DFT results

Task: estimate the r2SCAN result for Al5As2Sb3 in R3m.
Answer: density 4.033 g/cm³, mean distance to the nearest neighbour 2.546 Å, lattice constant a 4.227 Å, lattice constant c 51.88 Å and mean distance from the Al site to its 4 nearest neighbours 2.592 Å